Simulation summary

When Cu substituting for Ag in Ag (Fm-3m) (1 in 27) is calculated with r2SCAN+rVV10 (remark: doubtful), the density of electronic states g(E) within roughly 0.4 eV on either side of the Fermi level is 0.269 states/eV per atom.
When a Ta substitutional on Ti (Ta_Ti) in TiHfGe2Si2 (F222, #22) (substitution level 1/6) is calculated with DFT-PBE, the density of electronic states g(E) within roughly 0.4 eV on either side of the Fermi level is 0.333 states/eV per atom.
We ran PBE+D3(BJ) on a Bi substitutional on Se (Bi_Se) (next to 3 Ta) in MoTaSe4 (P-6m2, #187) (substitution level 1/16) and found that its density of electronic states g(E) within roughly 0.4 eV on either side of the Fermi level is 0.307 states/eV per atom.
Experimentally, LaFeO3 (Pnma) has a Young's modulus of 213 GPa (ceramic). When lanthanum iron oxide (Pm-3m, #221) is calculated with DFT (LDA), the density of electronic states g(E) within roughly 0.4 eV on either side of the Fermi level is 0.496 states/eV per atom, the near-E_F spin polarization is -64.15 %, the G_Hill is 99.17 GPa, the Hill-averaged Young's modulus is 258.5 GPa, the C11 is 356.9 GPa and the C12 is 150.2 GPa.
As measured, MnS (α, Fm-3m) has an ordered moment of 5 μB (for Mn, 4.2 K). We ran DFT-PBE on MnS (Fm-3m) and found that its density of electronic states g(E) within roughly 0.4 eV on either side of the Fermi level is 0.445 states/eV per atom, its near-E_F spin polarization is -0.70 % and its largest local magnetic moment (spin contribution) is 4.444 μB.
We ran DFT-PBE on NiAl3 (P-6m2) and found that its density of electronic states g(E) within roughly 0.4 eV on either side of the Fermi level is 0.436 states/eV per atom.
When Si3C (P-4m2) (under +1.2% of biaxial strain in the (001) plane) is calculated with WC, the density of electronic states g(E) within roughly 0.4 eV on either side of the Fermi level is 0.139 states/eV per atom.
When a neutral Ru vacancy defect (Vac_Ru) in monostrontium ruthenate (Cmcm, #63) (30-atom simulation cell) is calculated with DFT-r2SCAN, the density of electronic states g(E) within roughly 0.4 eV on either side of the Fermi level is 0.650 states/eV per atom.